Calculated properties

With LDA, we obtain for the antipolar Pbca phase of ZrO2 with In and Nb substituted on 6.25% and 6.25% of the cation sites, respectively (σ = 0, single SQS configuration, Zr28In2Nb2O64) (remark: not checked against measurements) a smallest pseudocubic lattice constant of 4.980 angstrom, an intermediate pseudocubic lattice constant of 5.028 angstrom and a longest pseudocubic lattice parameter of 5.205 angstrom.
With RPBE on rescaled r²SCAN geometries, we obtain for the In-Rh pair (In on Cu's site and Rh on Cu's site) in Cu [Fm-3m] (108-site supercell, 3.55 Å apart, on lattice sites 3.57 Å apart, sharing 4 host neighbours) (remark: the same calculation in r2SCAN missed its lab check on indium's pairs in Cu and Ag) a binding energy of the complex (positive if association is favoured) of 0.058 eV.
With ωB97M-V//r²SCAN+rVV10, we obtain for the reaction benzaldehyde → C7H6O* (in which the surface's Si-N bond parts) on NH2/NH-terminated amorphous Si3N4 (4.3 NH2/nm², 4.3 NH/nm²) (1.16 nm² periodic slab model) (remark: r2SCAN+rVV10 missed its lab check on barriers; its edge-sharing tetrahedra may be unusually reactive; one patch of a glass that a learned potential made; the slab has a lower form) an activation barrier from the adsorbed state of 1.21 eV and a transition-state energy relative to the separated reactants of 0.36 eV.
With PBE0-D3(BJ)//ωB97X-D3(BJ), we obtain for the gas-phase dissociative ionization e⁻ + RhCp(CO)(CNMe) → RhCp(CNMe) + CO⁺ + 2 e⁻ (CNMe: methyl isocyanide) (remark: not checked against measurements; a ground state's spin is unsure) a 0 K thermochemical threshold energy of 16.48 eV.
With r²SCAN+rVV10//rev-vdW-DF2, we obtain for the surface reaction CH2C(C)NH2_ads → CHC(C)NH2_ads + H_ads on single-crystal Co(0001) (remark: not checked against measurements) an energy of reaction with all species adsorbed separately of 0.04 eV.
Calculations on an interstitial O atom in c-BN (zero net charge) with PBEsol (partly with r²SCAN force constants) + T-matrix and Boltzmann transport (remark: the same calculation in r2SCAN missed its lab check; from a small supercell, whose images affect the defect strongly) yield a critical defect concentration for a 10% drop in κ_L at 300 K of 6.1e+18 cm^-3 and a critical defect concentration for a 50% drop in κ_L at 300 K of 9.3e+19 cm^-3.
With r²SCAN, we obtain for an interstitial H atom in rutile SnO2 [P42/mnm, No. 136] (q = +1) a d(H–Sn) to the closest Sn atom of 2.43 angstrom, a bond-stretching force constant k between H and its nearest Sn neighbor of 2.5 eV/Å², a 5th to 6th shortest H–O interatomic distance of 2.49 angstrom, a radial spring constant between hydrogen and the 5th to 6th closest oxygen atoms of -0.4 eV/Å², a distance from H to each of its 2nd to 3rd closest Sn neighbors of 2.59 angstrom and a H–Sn stretching force constant for the 2nd to 3rd nearest Sn atoms of 1.8 eV/Å².
With ωB97X-D3(BJ), we obtain for gaseous ZrCpH⁻ (quartet, anion of: (cyclopentadienyl)hydridozirconium) (remark: a ground state's spin is unsure) a center-to-ligand d_min(Zr–C) of 2.442 angstrom, a longest Zr(center)–C(ligand) distance of 2.476 angstrom, a center–ligand internuclear distance R(Zr–H) of 2.024 angstrom and a cyclopentadienyl–zirconium–hydrogen angle of 171 °.
With r²SCAN with HSE06 band edges, we obtain for an interstitial P atom in 3C-SiC [F-43m, No. 216] (under the most favourable growth conditions for the dopant, Δμ_P = 0 eV relative to the elemental phase) (remark: a lower state may be missing; an unsure finite-size correction; the guest may have taken a host atom's site; not checked against measurements) a ΔE_f(q = +5) with the Fermi energy at the VBM of 3.53 eV and a ΔE_f(q = +3) with the Fermi energy at the VBM of 4.79 eV.
With HSE, we obtain for Os substituting for Hf in baddeleyite-type HfO2 (lowest-energy configuration for each charge state) (remark: the supercell may bias an open shell's anisotropy; not checked against measurements) a minimum eigenvalue of the elastic dipole tensor P(q = +1), electron chemical potential at the VBM (positive for a defect that expands the host) of -11.9 eV, an elastic dipole tensor, middle principal component, q = +1, E_F at VBM, positive if the defect expands the lattice of -1.9 eV and a maximum principal elastic dipole, charge +1, E_F − E_VBM = 0 (positive for expansion) of 5.2 eV.
Calculations on EtSH adsorbed on bare TiN(111), ending in Ti (undissociated, 1.08 molecules/nm²) with r²SCAN+rVV10 (remark: the slab's magnetism is unchecked; the slab's magnetism is probably much exaggerated; at best metastable, as a reacted form is lower in r2SCAN+rVV10) yield an E_def(surface) of 0.01 eV, an adsorbate preparation energy of 0.05 eV, an E_int between the deformed adsorbate and surface of -2.04 eV and a dispersion component of the adsorption energy from the nonlocal correlation functional of -0.33 eV.
With PBEsol ΔSCF on HSE06 geometries, we obtain for a Ga atom (bonded to 3 N at 2.02 to 2.04 Å and 1 Al at 2.61 Å; 1.5 Å from the defect's centre; 0.7 Å into the Al0.25Ga0.75N from the interface at the Ga face (0001) of Al0.25Ga0.75N) at an O vacancy (charge 0; 0.8 Å into the amorphous Al2O3 from the interface at the Ga face (0001) of Al0.25Ga0.75N) in a stack of Al0.25Ga0.75N(0001)–Al2O3 interface structure (remark: atoms' shifts narrowly missed their lab check; one small model of the interface; the glass has partly ordered) a Ga 2p BE shift vs. the same atom without the defect of -0.49 eV, an initial-state contribution to the Ga 2p core-level shift relative to the same atom without the defect of -0.04 eV and a Ga 2p chemical shift due to final-state effects, relative to the same atom in the defect-free system of -0.45 eV.
With transition-state theory on RPBE//r²SCAN+rVV10, we obtain for the reaction BH* → B* + H* (decomposition of an adsorbed fragment; the group's H moves to a surface Si atom that is two bonds from its site) bridging the two atoms of one dimer (Si and Si) on otherwise clean Si0.5Ge0.5(001)(2×1) of an unrelaxed epilayer lattice-locked to silicon, −2.0% biaxial strain (2.36 nm² simulation cell) (remark: r2SCAN+rVV10 missed its lab check on barriers; one random arrangement of the alloy) a log10 of the rate constant in s⁻¹ at 400 °C of 1.3, a log10 of the rate constant in s⁻¹ at 600 °C of 4.0, a log10 of the rate constant in s⁻¹ at 800 °C of 5.7 and a log10 of the rate constant in s⁻¹ at 1000 °C of 6.8.
With PBEsol ΔSCF on r²SCAN+rVV10 geometries, we obtain for a Cl atom (in Cl4Ta; bonded to Ta) of reacted TaCl5 (split into Cl4Ta (on W) and Cl (on W)) on clean (110) surface of tungsten (adsorption density 0.88 nm⁻²) (remark: its lab check passed, but had no case like this; other products may be lower) a BE(Cl 2p3/2) relative to the Fermi edge with single-line experimental calibration of 198.49 eV.
Calculations on a gain peak (mostly the Si-H stretch of SiH bonded to three Si) in the infrared difference spectrum (after less before, reacting groups only, field normal to the surface, 20 cm-1 line width) of the step Si2H5* → SiH* + SiH4(g) (at two bonded surface atoms (Si-Si2H5 and Si-H)) on otherwise H-terminated Si(110) (slab model with a cell area of 1.3 nm²) with r²SCAN+rVV10 (remark: the product may have lower forms) yield a harmonic vibrational wavenumber ν̃ of 2183 1/cm.
Calculations on Zn substituting for Al in ScAl7N8 [Cm, No. 8] (chemically ordered alloy, 2a site, 4 N neighbors, mean bond length 1.91 Å) with HSE yield a d_min(Zn–N), q = 0 of 2.01 angstrom, a displacement of Zn from the lattice site in charge state 0 of 0.14 angstrom, a d_min(Zn–N), q = -1 of 2.01 angstrom and a displacement of Zn from the lattice site in charge state -1 of 0.04 angstrom.
With LC-ωPBE-D3(BJ)/SMD//B3LYP-D4, we obtain for the wet-etch step in which aqueous HF2⁻ and NH4⁺ together break the Si-O bond of the SiO2 model Si(OH)3-OSi(OH)3 (associative reaction path, 1 M etchant as a preformed complex, 3 added explicit waters) (remark: this method missed its lab check; in ωB97M-V/SMD it lies below a neighboring minimum, so is no barrier from that side) a ΔG(TS2, 2 H transfers) vs. separated reactants at 25 °C of 31.8 kJ/mol.
Calculations on the reaction CH3CH2C(O)CHCCHC* + O* → CH3CH2C(O)CHCCC* + OH* on Ir(211) with harmonic transition-state theory on r²SCAN+rVV10//rev-vdW-DF2 (remark: the same calculation in rev-vdW-DF2 missed its lab check on barriers) yield a common logarithm of the rate constant of the forward reaction in s⁻¹ per site, at 200 °C and unit coverages of -9.9, a common logarithm of the rate constant of the forward reaction in s⁻¹ per site, at 300 °C and unit coverages of -5.7, a common logarithm of the rate constant of the forward reaction in s⁻¹ per site, at 400 °C and unit coverages of -2.8 and a log10(k_rev/s⁻¹) at 300 °C, per site at unit coverages of -2.2.
Calculations on an adlayer of TiCp on Si-terminated C49-TiSi2(021) (axes a < c < b) (1.36 nm² cell) with r²SCAN+rVV10//rev-vdW-DF2 (remark: not checked against measurements; at best metastable in rev-vdW-DF2; a forced packing, past saturation) yield an average formation energy per adsorbate at a coverage of 5.2 nm⁻², relative to bulk Ti and gas-phase CH4 and H2 of 5.01 eV.
Calculations on an In atom (bonded to 5 O; 2.99 Å from the defect) at an O vacancy holding one H (charge -1; as H on metal; the missing O was bonded to 3 In and 1 Zn; nearest metals In at 1.7 Å, Zn at 2.0 Å, Zn at 2.2 Å, Zn at 2.7 Å and Zn at 3.0 Å) in In-Zn-O in the amorphous phase (In:Zn at. ratio 1:3) with r²SCAN (remark: not checked against measurements; a learned potential made the glass; it may ionize in a larger cell; metals trap two of the electrons, and in HSE06 such forms are almost never as stable as charge +1; without the cell's charged background, about 0.2 eV higher per unit of positive charge; with the core hole its sign may differ) yield an initial-state In 1s binding energy relative to the average for indium in the defect-free film of 0.28 eV and an In 1s binding energy shift in the initial-state approximation, relative to the same atom without the defect of 0.10 eV.
Calculations on one HF molecule in hydrogenated amorphous silicon carbide (a-SiC:H, 42 at.% H, Si40C44H60 cell) (diffusion bottleneck in a single cell, Si9C9 ring, centred 1.58 Å from the closest atom of the pristine glass, closest contact H···H at 1.51 Å) with rev-vdW-DF2 on r²SCAN+rVV10 geometries (remark: not checked against measurements; the glass is a bond-switching model) yield a permeation activation energy E_P (maximum along the most favorable pathway through the glass, measured from the free gas) of 0.80 eV and an energy barrier for diffusion along the easiest path through the glass (highest point minus lowest-energy site) of 1.20 eV.
Calculations on [Cu(H2NSO3)(H2O)5]⁺ in aqueous solution (octahedral, doublet, ligand bound by 1 amide N; ligand, in any protonation state: sulfamate) with ωB97M-V/SMD//B3LYP-D4 with no outer waters yield a net atomic charge of copper from intrinsic atomic orbitals of 1.44 e, an IAO charge on the H2NSO3 ligand of -0.74 e, a mean q_IAO per H₂O ligand of 0.06 e, an intrinsic atomic orbital (IAO) charge of the most positive hydrogen of 0.440 e and a net spin population (α − β) on Cu of 0.78.
With r²SCAN+rVV10, we obtain for wurtzite AlN co-doped with Ca (25% of cation sites) and Ti (25% of cation sites) (σ = 0, single SQS configuration, Al24Ca12Ti12N48) an ECN(Al) of 3.9, an average bond distance of Al to its bonded neighbors of 1.908 angstrom, an ECN(Ca) of 4.1, an average bond distance of Ca to its bonded neighbors of 2.310 angstrom, an ECN(Ti) of 3.7 and an average bond distance of Ti to its bonded neighbors of 1.916 angstrom.
With RPBE ΔSCF on r²SCAN+rVV10 geometries, we obtain for an F atom (bonded to Mo; F-Mo 1.87 Å) of intact adsorbed MoF6 on clean (111) surface of rhodium (adsorption density 1.01 nm⁻²) (remark: not checked against measurements; a charge-transfer final state, so the main line may lie higher) a BE(F 1s) + Φ(adsorbate-free surface) − BE(F 1s, F bonded to Mo in MoF6 gas) of -5.03 eV.
Calculations on a defect pair of an O self-interstitial and Mg substituting for Zn in InGaZnO4 [P2/m, No. 10] (Ga and Zn ordered in rows, charge +1, spin 1/2, about Cs symmetry, nucleus: Mg with 6 O at 1.97 to 2.13 Å, part of the defect, 2.12 Å from the atom with the most spin) with HSE (remark: the isotropic part lacks core polarization) yield a ²⁵Mg principal hyperfine coupling constant of smallest magnitude of 1.88 MHz, a ²⁵Mg A-tensor eigenvalue ranked second by absolute value of 2.62 MHz and a magnesium-25 hyperfine interaction along the principal axis of strongest coupling of 2.64 MHz.
With TASK on r²SCAN+rVV10 geometries, we obtain for 2H-MoTe2 (P63/mmc) with Ta on 3.12% of the Mo sites (4.1×10²⁰ cm⁻³) (bulk layered crystal, periodic array of neutral dopants, at the undoped r2SCAN+rVV10 lattice, no spin-orbit coupling) (remark: the same calculation in HSE06 missed its lab check; the mass is rough, as the band is strongly mixed; the sampled k-points may miss some valleys) a hole conductivity effective mass of 1.09 m0 and a ħω_p of 0.717 eV.
Calculations on P-doped 4H-SiC (P6₃mc, 1.0×10²¹ cm⁻³, 2.08% of C sites substituted) (ordered array of neutral impurities on hexagonal (h) sites, 4 nearest-neighbor Si, pure host's r2SCAN lattice, local symmetry 3m, spin-orbit coupling neglected) with r²SCAN (remark: not checked against measurements; another form is close in energy, and other methods may prefer it) yield an electron Fermi energy (E_F − E_c) from the unperturbed host band structure at the same carrier concentration of 0.331 eV and a density of states at the Fermi energy for a rigid-band model of the pristine host with equal electron density of 6.6e+21 per eV per cm³.
Calculations on a parallel bilayer of MoSe2 on WSe2 midway between AbA BcB and AbA CaC stacking (stacking sequence read from the bottom, uppercase = anion, commensurately strained, vertical applied field E = D/ε_0, up is positive, frozen geometry) with rev-vdW-DF2 (remark: not checked against measurements) yield an energy difference ΔE with respect to the AbA BcB stacking order at -2 V/nm of 18.04 meV per unit cell, an energy difference ΔE with respect to the AbA BcB stacking order at -1 V/nm of 17.76 meV per unit cell, an energy difference ΔE with respect to the AbA BcB stacking order at -0.4 V/nm of 17.58 meV per unit cell, an energy difference ΔE with respect to the AbA BcB stacking order at 0 V/nm of 17.46 meV per unit cell, an energy difference ΔE with respect to the AbA BcB stacking order at 0.4 V/nm of 17.34 meV per unit cell and an energy difference ΔE with respect to the AbA BcB stacking order at 1 V/nm of 17.15 meV per unit cell.
With r²SCAN, we obtain for an O vacancy with added 2 H near the interface of amorphous Al2O3 on amorphous In3GaZn2O8 (0.4 Å into the amorphous In3GaZn2O8 from interface 1) (remark: one site in one model; a metastable level in HSE06; the glass itself may hold the carrier; the passivant doesn't stay bonded at the defect; includes a wider rearrangement of the stack; the same calculation in HSE06 missed its lab check) an E(+3/+2) − E_V, with E_V of amorphous In3GaZn2O8 of 0.02 eV.
With r²SCAN, we obtain for a substitutional nitrogen impurity (N_O) in amorphous In-Ga-Zn-O of composition In:Ga:Zn = 1:1:4 (parent site O, CN = 3: Ga (1.83 Å), Zn (1.98 Å), In (2.05 Å)) (remark: a learned potential made the glass; not checked against measurements, and a related check on crystals missed; a single hole may be bound too weakly; one site in one model) an E_c − ε(1+/0) of 0.53 eV, an E_c − ε(0/1-) of 0.15 eV, an ε(1+/0) − E_v of 0.61 eV and an ε(0/1-) − E_v of 0.99 eV.
Calculations on P substituting for In in zinc blende InAs (q = +2) with HSE06 (partly with r²SCAN force constants) + T-matrix (remark: not checked against measurements; the defect's scattering is probably a little low; a weak resonance can come from the cell's size) yield a resonance frequency for phonon scattering of 2.6 THz.
Calculations on a Ti-site vacancy in cubic TiC with GGA-PBEsol (remark: not checked against measurements) yield an isotropic elastic dipole (positive for lattice expansion) of -1.6 eV.